Computed values

Compound	Symmetry	System	Theory	Remark	Result
In dangling bond (backed by two P and one O) with Si in place of the In near the interface of Al2O3 on In-terminated InP(001)	-	0.3 Å inside InP from interface 2, where its bottom cation-terminated (001) surface meets Al2O3	HISS	one site in one model; the defect moves or rebonds away from this site; a hybrid's energy for a metal is a doubtful reference; not checked against measurements	passivation reaction energy (negative if exothermic) exchanging atoms with Si and tetragonal In (Fermi level at mid-gap of InP) -0.03 eV
SrF2 (strontium difluoride)	Fm-3m	fluorite, sheared on the (001) plane in the [110] direction, all other stresses relaxed to zero	r2SCAN	-	ΔV/V_0 at shear strain γ = 21% 1.0 %
an O vacancy near the interface of SiO2 on Ge(001)	-	2.8 Å into the amorphous SiO2 from interface 2, at a site bonded to 2 Si	TASK	one site in one model; one charge is only metastable; not converged with the cell's size; the same calculation in HSE06 missed its lab check	thermodynamic charge-state transition energy (+2/+1) from the top of the germanium valence band -0.51 eV; thermodynamic charge-state transition energy (+2/0) from the top of the germanium valence band -1.21 eV
the reaction H2O* + I* → HI* + OH* on Mo(321) precovered with 6.3 I per nm²	-	1.11 nm² cell	optB88-vdW//rev-vdW-DF2	the same calculation in rev-vdW-DF2 missed its lab check on clean surfaces' barriers; an adsorbed state may be short-lived	activation energy of the reverse reaction from the separately adsorbed products 0.82 eV
Ir at the Cu(111)/TiN(111) coincidence interface with N-terminated TiN	-	solute coverage 1 atom per 0.66 nm², 4:3 coincidence cell, 30° rotation, TiN strained -2.4% and -2.4%	RPBE	not checked against measurements; an idealized interface, with no sites tried inside the TiN	E_seg,min (from a bulk Cu substitutional site, negative if bound) -0.01 eV
layered hexagonal (held flat) ZnO with Li on 16.7% of the cation sites and In on 16.7% of the cation sites	-	stress-free, one quasi-random Zn32Li8In8O48 cell	r2SCAN+rVV10	not checked against measurements	relative energy with respect to the wurtzite phase 43.0 meV per formula unit
unsupported (-111) nanosheet comprising 6 cationic layers of m-ZrO2 (P21/c)	-	bare surfaces, 1 Nb-for-Zr and 1 N-for-O substitutions per 44 Å² cell, dopants in the second cation layer	r2SCAN+rVV10	not checked against measurements	Nb doping energy relative to monoclinic NbON as reactant and monoclinic ZrO2 as product 0.408 eV per Nb; ΔE_vac(doped) − ΔE_vac(undoped) with ΔE_vac taken as dopant-side face minus far face 0.13 eV
low-cristobalite SiO2(101) carrying 4.9 single silanol (≡Si–OH) sites per nm²	-	etch step (*O)3SiF + HF(g) + H2O(g) → (*O)2SiF2 + *OH + H2O(g) (HF breaking the Si-O back bond, with H2O as the proton's relay; biaxially strained by -4%), A_cell = 1.50 nm²	r2SCAN+rVV10	-	highest occupied level of the slab relative to the vacuum level before reaction -8.29 eV; E_LUMO − E_vac of the slab before reaction -1.46 eV; highest occupied energy level of the slab relative to vacuum after the reaction step and removal of any gaseous product -8.51 eV; position of the slab's lowest empty electronic level after the step and loss of any gaseous product (vacuum level set to zero) -1.61 eV
V_O + 2H defect close to the β-Ga2O3(-201)/amorphous SiO2 interface	-	1.0 Å into β-Ga2O3 from interface 1	r2SCAN	one site in one model; the passivant doesn't stay bonded at the defect; its depth differs with its charge; not checked against measurements	total binding energy with respect to 2 isolated H atoms (positive = stable), with the charge state held at +2 7.14 eV; binding energy (positive if bound) relative to 2 free H atoms (Fermi level at mid-gap of β-Ga2O3) 7.14 eV
pre-reactive complex for the protonolysis reaction Hf(OH)I3 + H2O → Hf(OH)2I2 + HI in the gas phase	-	S = 0	ωB97X-D3(BJ)	-	distance between the H and I atoms that become bonded in the reaction 2.86 Å; MBO of the H–I bond that forms in the reaction 0.03
ScF3(100), fivefold site	-	reaction Sc(CH3CN)* + CH3CN(g) → Sc(CH3CN)2* at a top Sc atom (originally bonded to 5 F), 1.62 nm² slab cell	ωB97M-V//r2SCAN+rVV10	not checked against measurements; a state may be metastable; includes a rearrangement of the surface	reaction energy of the ligand's uptake -0.47 eV
Au (gold)	Fm-3m	Zn_Au at the 60° 1/2⟨110⟩ dislocation, dislocation with b = 1/2⟨110⟩ lying along ⟨110⟩ in the (111) slip plane, defect–image distance 8.7 Å along the line	PBEsol	the same calculation in r2SCAN missed its lab check in other metals	segregation energy to the dislocation, sign chosen so that positive means attraction 0.11 eV
clean (110) surface of rutile-phase GeO2 following HF adsorption to a coverage of 0.9 molecules/nm²	-	reaction HF(g) → HF(surface, split or whole), 1.07 nm² slab cell	(RPA+rSE)@PBEsol//r2SCAN+rVV10	not checked against measurements; sensitive to the slab's thickness	coverage-averaged reaction energy, 0 → this coverage -1.75 eV
Ta	Im-3m	Br trapped at a vacancy, Br next to 11 Ta, including the vacancy's formation, Br taken from HBr with release of H2	PBEsol on rescaled r2SCAN geometries	not checked against measurements	solution energy without ZPE correction 2.39 eV; heat of solution with the ZPE correction calculated in r2SCAN 2.37 eV
ordered Hf0.5Zr0.5O2	Pc	O–W complex (O(i)–W(Hf)), polar orthorhombic phase, Hf and Zr in alternate (001) planes, charge +1, spin 1/2, about C1 symmetry, nucleus: O with 2 Zr at 2.02 to 2.16 Å and 1 Hf at 2.09 Å, 2.48 Å from the atom with the most spin	HSE06	this charge is never the stable one	Fermi contact hyperfine coupling a_iso of ¹⁷O -4.85 MHz; A_dip(¹⁷O) (A∥ = A_iso + 2A_dip) -4.27 MHz; ¹⁷O quadrupole coupling constant 2.21 MHz; asymmetry parameter of the electric-field-gradient (EFG) tensor 0.43; Voronoi spin population of the atom 0.022 electrons; net s-electron spin within the atom's projector augmented-wave sphere 0.001 electrons
single F adatom on 4% biaxially tensile-strained freestanding monolayer 2H-WS2	-	-	HSE06	such values missed their lab check	charge-state transition level (0/+1) referenced to the VBM 0.56 eV; charge-state transition level (0/+1) under the CBM 0.82 eV; ε(+1/0) − E_vac -5.33 eV; charge-state transition level (-1/0) referenced to the VBM 1.04 eV; charge-state transition level (-1/0) under the CBM 0.34 eV; ε(0/-1) − E_vac -4.85 eV